Computed values

Task: estimate the r²SCAN+rVV10 result for one aluminum atom on an unsupported 1H-phase MoSe2 monolayer with one selenium vacancy on the upper side (remark: this method missed its lab check).
Answer: binding energy at the most stable site, relative to the free atom (positive = bound) 3.17 eV, ETS (through-sheet penetration, free atom = 0) -0.28 eV, energy of the Al atom at its global minimum site, bulk Al as reference 0.56 eV, formation energy of the pass-through transition state, referenced to bulk Al 3.46 eV, energy relative to an adatom on the pristine sheet at its deepest site -1.81 eV and relative energy of the pass-through transition state (zero: adatom on pristine sheet) 1.09 eV

Q: What does HSE06 on r²SCAN geometries give for a Ga atom (with a share of the trapped electrons; neighbours O at 1.87, 1.87 and 1.98 Å; nearest metal In at 2.71 Å; 2.09 Å from the defect) at an O vacancy holding one H (charge -1; as H on metal; the missing O was bonded to 1 Ga and 2 Zn; nearest metals Zn at 2.0 Å, Zn at 2.0 Å, Ga at 2.1 Å, In at 2.6 Å and Ga at 3.3 Å) in amorphous In-Ga-Zn oxide (In:Ga:Zn = 5:1:3) (remark: such values missed their lab check; a learned potential made the glass; metals trap two of the electrons, and in HSE06 such forms are almost never as stable as charge +1; the sign means little, as η is near 1)?
A: The ⁷¹Ga quadrupolar coupling constant C_Q is 15.1 MHz and the asymmetry parameter η of the electric field gradient tensor is 0.94.

Q: What does r²SCAN-D4//ωB97X-D3(BJ) give for an intermediate of the gas-phase protolysis AlCl3 + N2H4 → Al(NH2NH)Cl2 + HCl (singlet, whose only reacting bonds are the old H-N and the new Al-N, off the path) (remark: not checked against measurements)?
A: The enthalpy change from the free reactants at 298 K is -11.0 kJ mol⁻¹.

Task: estimate the HSE06 on r²SCAN geometries result for an In atom (bonded to 6 O at 2.08 to 2.33 Å) in amorphous 4:1:1 indium-gallium-zinc oxide (melt-quench model no. 1, without defects) (remark: such values missed their lab check, which had only other elements; a learned potential made the glass).
Answer: QCC C_Q for In-115 -194 MHz

Task: estimate the scalar-relativistic r²SCAN result for an isolated system of one neutral sulfur atom and one neutral krypton atom (spin-polarized (unrestricted), lowest state found).
Answer: S² expectation value at an internuclear distance of 1.1 Å 0.00, S² expectation value at an internuclear distance of 1.2 Å 0.00, S² expectation value at an internuclear distance of 1.3 Å 0.00, S² expectation value at an internuclear distance of 1.4 Å 0.00, S² expectation value at an internuclear distance of 1.5 Å 0.00 and S² expectation value at an internuclear distance of 1.6 Å 0.00

Task: estimate the r²SCAN+rVV10 result for an O atom (bonded to C, and to Hf of the surface) of intact adsorbed hexafluoroacetylacetone (enol) on pristine monoclinic HfO2(-111) (at a coverage of 0.76/nm²) (remark: at best metastable, as a reacted form is lower).
Answer: length of the O–C bond 1.30 Å, O(adsorbate)-Hf(surface) bond distance 2.09 Å and vertical position with respect to the top non-H surface atom prior to adsorption 0.7 Å

Q: What does r²SCAN+rVV10 on rescaled PBEsol geometries give for the close-packed step with a triangular microfacet (type B) between (111) terraces of Cu (Fm-3m) (obtained from the unreconstructed stepped (775) surface with single-layer steps and 13.8 Å terraces) (remark: such dipoles came out smaller than the few measured ones)?
A: The step dipole moment per repeat unit (positive when it reduces the work function) is 0.146 D.

Q: What does ωB97M-V//PBE0-D3(BJ) give for the gas-phase reaction Ti(OiPr)4 → TiH(OiPr)3 + Me2CO (remark: not checked against measurements)?
A: The 298 K reaction enthalpy is 193.9 kJ mol⁻¹, the G(products) − G(reactants) at 298 K and 1 bar is 133 kJ mol⁻¹, the G(products) − G(reactants) at 500 K and 1 bar is 90 kJ mol⁻¹ and the G(products) − G(reactants) at 700 K and 1 bar is 48 kJ mol⁻¹.

Task: estimate the transition-state theory on r²SCAN+rVV10 with rev-vdW-DF2's prefactor result for a lone gold adatom on otherwise adsorbate-free β-Mo2N(001) (remark: this method missed its lab check on barriers; the slab's magnetism may be an artefact).
Answer: jump rate per path in the next-easiest direction after the easiest at 25 °C 0.00011 s⁻¹, jump rate per path in the next-easiest direction after the easiest at 100 °C 0.22 s⁻¹, jump rate per path in the next-easiest direction after the easiest at 250 °C 1300 s⁻¹ and jump rate per path in the next-easiest direction after the easiest at 400 °C 160000 s⁻¹

Task: estimate the ωB97M-V/SMD//B3LYP-D4 with no outer waters result for the aqueous conversion of [Ti(C4H6NO4)(OH)3(H2O)] (distorted octahedral, singlet, ligand bound by 1 amine N and 1 carboxyl O, protonated at carboxyl O) to [Ti(C4H5NO4)(OH)2(H2O)] (octahedral, singlet, ligand bound by 1 amine N and 2 carboxyl O) (balanced by liquid water; ligand, in any protonation state: L-aspartate) (remark: not checked against measurements).
Answer: change in standard Gibbs free energy at 25 °C -17.4 kJ mol⁻¹

Q: What does LC-ωPBE-D3(BJ)/SMD//B3LYP-D4 with no outer waters and a literature proton hydration energy give for the acid dissociation [Pb(C3H4N2)(H2O)3]²⁺ ⇌ [Pb(C3H4N2)(OH)(H2O)2]⁺ + H⁺ in water (ligand, in any protonation state: imidazole) (remark: the same calculation in ωB97M-V/SMD missed its lab check; the method's mean absolute error on like measurements is 4.1 log units)?
A: The −log Ka at 25 °C is 8.8.

Task: estimate the r²SCAN+rVV10 result for polar orthorhombic (Pca21) ZrO2 with Ge on 3.12% of the cation sites (zero stress, single Zr31GeO64 SQS, homogeneous polarization switching via the tetragonal phase) (remark: this method missed its lab check; real films switch at far lower fields).
Answer: intrinsic coercive field from the maximum slope of the switching path, forward 7.8 MV/cm and backward intrinsic coercive field (maximum-slope estimate from the switching path) 7.8 MV/cm

Task: estimate the PBE0-D3(BJ)/SMD//B3LYP-D4 result for the aqueous cleavage of the In-As bond of In(OH)2(H2O)-AsH2 (a cluster model of InAs) by acetic acid (3 further explicit waters, etchant at 1 mol/L, a path on which the metal first binds the new group) (remark: this method missed its lab check; includes the metal's uptake of water; the metal may hold too few waters).
Answer: ΔG(separated reactants → Int3, 25 °C) with the bond unbroken and a new metal-bound group other than H₂O 16.1 kJ mol⁻¹ and Gibbs free energy of the product complex relative to the separated reactants at 25 °C 13.0 kJ mol⁻¹

Q: What does transition-state theory on HSE06-D3(BJ)//r²SCAN+rVV10 give for bis(ethylcyclopentadienyl)ruthenium adsorbed on a full inhibitor layer of HCOOH (bound by HCOOH + NH2* → CHO2* + NH3; 4.3 per nm²), less one molecule per cell, on a-Si3N4 with an areal density of 4.3 per nm² for NH2 and 4.3 per nm² for NH (1.16 nm² surface unit cell) (remark: not checked against measurements; crowded by its periodic images; one patch of a glass that a learned potential made; the slab has a lower form; with estimated vibrations)?
A: The Arrhenius Ea for molecular desorption at 250 °C is 1.00 eV, the log10 of the molecular desorption rate constant in s⁻¹ at 150 °C is 6.4, the log10 of the molecular desorption rate constant in s⁻¹ at 250 °C is 8.6 and the log10 of the molecular desorption rate constant in s⁻¹ at 350 °C is 10.2.

Task: estimate the harmonic transition-state theory on RPBE//rev-vdW-DF2 result for the reaction Ir(CH2CHCHCH2)(Cp)* + O* → Ir(cyclo[CCHCHCHCH])(CH2CHCHCH2)* + OH* on Ir(211) (remark: the barrier may be far too high, as the path may not begin at the reactant's lowest pose).
Answer: log10 of the forward rate constant in site⁻¹ s⁻¹ at 200 °C and unit coverages 2.3, log10 of the forward rate constant in site⁻¹ s⁻¹ at 300 °C and unit coverages 4.2, log10 of the forward rate constant in site⁻¹ s⁻¹ at 400 °C and unit coverages 5.5 and log10 of the reverse rate constant in s⁻¹ at 300 °C, per site at unit coverages -11.4

Task: estimate the one-shot HSE06 on r²SCAN+rVV10 orbitals and geometries result for a slab model of the tetragonal ZrO2 (100) surface (P42/nmc, free-standing, 8 cation layers) (indexed with a = 3.6 Å, b = 3.6 Å, c = 5.2 Å, coverage of 2 H2O per 37 Å² on each surface) (remark: not checked against measurements; sensitive to the arrangement of H; the k-mesh can miss a band edge).
Answer: IP (average of both sides) 6.29 eV, Eea averaged over the two sides 0.70 eV and calculated band-gap energy (counting any surface states) 5.58 eV